The (010) surface of Sr2ZrSnO6 (P21/c) (11.5 Å film) was studied in DFT (PBEsol), where its surface energy equals 1.30 J/m².
Within MACE-MPA-0 (machine-learned potential), the (1 1 0) facet of Cu2CdSiS2Se2 (Fmm2) (5.5 Å thick) is found to have a surface energy of 0.29 J/m².
Within DFT-LDA, the (11-20) facet of Ti2Mo3 (R-3m) (11.0 Å thick) (remark: doubtful: it includes the strain energy of another functional's geometry) is found to have a surface energy of 2.80 J/m².
The (0 1 0) facet of SrPt2As2 (P21/c) (4.5 Å thick) was studied in DFT (PBEsol), where its surface energy equals 0.74 J/m².
Within r2SCAN meta-GGA, the (10-10) surface of LaAgAl4Ge2 (R-3m) (6.1 Å film) (remark: doubtful: it includes the strain energy of another functional's geometry) is found to have a surface energy of 1.18 J/m².
Within HSE06 hybrid DFT, the (1 0 0) facet of Na5InO4 (Pmmn) (11.0 Å thick) is found to have a surface energy of 0.85 J/m².
Within r2SCAN meta-GGA, the (010) surface of BaSI (C2/m) (12.7 Å film) is found to have a surface energy of 0.28 J/m².
Within PET-OMAD-S (machine-learned potential), the (10-10) facet of LaRuIn (P-62m) (19.3 Å thick) is found to have a surface energy of 1.04 J/m².